DFT results

cadmium telluride (F-43m), one-dimensional strain normal to (100), laterally clamped by PBEsol -> true tensile stress (at 18% tensile strain) 7.41 GPa, true tensile stress (at 21% tensile strain) 8.25 GPa, true tensile stress (at 24% tensile strain) 8.98 GPa
Mo (Im-3m), ordered alloy with V on 1 of 16 Mo sites, neutral Mo15V cell of symmetry Pm-3m, in tension along [100], other stresses relaxed by r²SCAN -> true tensile stress (at 1% tensile strain) 3.99 GPa, true tensile stress (at 2.5% tensile strain) 9.49 GPa, true tensile stress (at 5% tensile strain) 17.7 GPa, true tensile stress (at 7.5% tensile strain) 24.6 GPa, true tensile stress (at 10% tensile strain) 29.2 GPa, true tensile stress (at 12.5% tensile strain) 31.0 GPa
tin (I4<sub>1</sub>/amd), β-Sn-type lattice, uniaxial tension in the [001] direction, transverse and shear stresses relaxed by r²SCAN -> true tensile stress (at 1% tensile strain) 0.70 GPa, true tensile stress (at 2.5% tensile strain) 1.56 GPa
gallium antimonide (F-43m), constant hydrostatic P = 4 GPa, tension ∥ [100], other σ<sub>ij</sub> relaxed, σ and ε referenced to the state under P alone by RPBE -> true tensile stress (at 15% tensile strain) 9.05 GPa, true tensile stress (at 17.5% tensile strain) 10.2 GPa, true tensile stress (at 20% tensile strain) 11.0 GPa, true tensile stress (at 22.5% tensile strain) 11.7 GPa, true tensile stress (at 25% tensile strain) 12.0 GPa, true tensile stress (at 27.5% tensile strain) 11.8 GPa
ruthenium (P6<sub>3</sub>/mmc), ordered alloy with Hf substituting for 1 of 16 Ru atoms, cell formula Ru<sub>15</sub>Hf, SG P-6m2, charge 0, tensile axis [0001], other σ<sub>ij</sub> = 0 by PBEsol -> true tensile stress (at 15% tensile strain) 36.4 GPa, true tensile stress (at 17.5% tensile strain) 35.3 GPa
sodium chloride (Fm-3m), tensile axis ∥ [100], all other σ<sub>ij</sub> = 0 by r²SCAN -> true tensile stress (at 1% tensile strain) 0.50 GPa, true tensile stress (at 2.5% tensile strain) 1.18 GPa, true tensile stress (at 5% tensile strain) 2.03 GPa, true tensile stress (at 7.5% tensile strain) 2.60 GPa, true tensile stress (at 8.1% tensile strain) 2.70 GPa, true tensile stress (at 8.8% tensile strain) 2.79 GPa
vanadium nitride (Fm-3m), tensile axis ∥ [100], all other σ<sub>ij</sub> = 0 by RPBE (remark: in r2SCAN the structure is unstable, or nearly so, even before it's strained) -> true tensile stress (at 1% tensile strain) 4.69 GPa, true tensile stress (at 2.5% tensile strain) 10.7 GPa, true tensile stress (at 5% tensile strain) 18.2 GPa, true tensile stress (at 7.5% tensile strain) 22.9 GPa, true tensile stress (at 10% tensile strain) 25.5 GPa, true tensile stress (at 12.5% tensile strain) 26.7 GPa
hafnium carbide (Fm-3m), tensile axis ∥ [110], all other σ<sub>ij</sub> = 0 by PBEsol (remark: past the first instability in r2SCAN) -> true tensile stress (at 17.5% tensile strain) 51.5 GPa, true tensile stress (at 20% tensile strain) 54.8 GPa, true tensile stress (at 22.5% tensile strain) 57.2 GPa, true tensile stress (at 25% tensile strain) 58.6 GPa, true tensile stress (at 27.5% tensile strain) 59.3 GPa, true tensile stress (at 30% tensile strain) 59.3 GPa
aluminum arsenide (F-43m), constant hydrostatic P = 8 GPa, tension ∥ [100], other σ<sub>ij</sub> relaxed, σ and ε referenced to the state under P alone by PBEsol -> true tensile stress (at 1% tensile strain) 0.71 GPa, true tensile stress (at 2.5% tensile strain) 1.88 GPa, true tensile stress (at 5% tensile strain) 4.02 GPa, true tensile stress (at 7.5% tensile strain) 6.44 GPa, true tensile stress (at 10% tensile strain) 9.05 GPa, true tensile stress (at 12.5% tensile strain) 11.9 GPa